Compound & Space group & Case & Functional & Remark & Result \\
\hline
beta-tungsten diphosphide & - & S atom occupying a P lattice site (S$_\text{P}$) (4-fold site), 1-in-24 replacement & DFT-LDA & - & density of states within about 0.4 eV of the Fermi energy 0.191 states/eV per atom \\
VNb$_{2}$TaC$_{4}$ & R-3m & - & r2SCAN meta-GGA & - & density of states within about 0.4 eV of the Fermi energy 0.404 states/eV per atom \\
Sr$_{2}$IrAuC & P4/mmm & - & HSE12s & - & density of states within about 0.4 eV of the Fermi energy 0.304 states/eV per atom \\
cubic niobium stannide & - & Sb atom occupying a Nb lattice site (Sb$_\text{Nb}$), 1-in-24 replacement & r2SCAN meta-GGA & - & density of states within about 0.4 eV of the Fermi energy 0.856 states/eV per atom \\
Hf$_{2}$TiGa$_{2}$ & P4/mbm & Li atom occupying a Ga lattice site (Li$_\text{Ga}$), 1-in-12 replacement & GGA-PBEsol & - & density of states within about 0.4 eV of the Fermi energy 1.041 states/eV per atom; spin polarization near the Fermi level -1.37 %; net spin magnetic moment per cell 7.186 μ_B; max. atomic spin moment m$_{s}$ 0.758 μ_B \\
Yb$_{2}$CdS$_{4}$ & I4$_{1}$/amd & neutral S vacancy (V$_\text{S}$), 28 atoms/cell & r2SCAN meta-GGA & doubtful: the average over energy may be far from the value at the Fermi level itself, and can even change the other way & density of states within about 0.4 eV of the Fermi energy 3.528 states/eV per atom \\
Mg3RhPt2In3 & P31m & neutral In-on-Pt antisite, 54-atom cell & r2SCAN meta-GGA & - & density of states within about 0.4 eV of the Fermi energy 0.381 states/eV per atom \\
WCr4Ga & F-43m & Mo substituting for Cr, 1 in 16 & rev-vdW-DF2 & - & density of states within about 0.4 eV of the Fermi energy 0.744 states/eV per atom \\